Calculated properties

According to r2SCAN meta-GGA, calcium-titanium-molybdenum-tungsten metallic glass (66 at.% Ca, 20 at.% Ti, 8 at.% Mo and 6 at.% W) (remark: a learned potential made the glass) has a density ρ of 2.668 g/cm³, an average CN of 12.1, a bond length (mean) of 3.580 Å and a formation energy of 0.256 eV/atom.

At the r2SCAN meta-GGA level, a-AsSe9 (remark: a learned potential made the glass) shows a static dielectric constant of 8.78.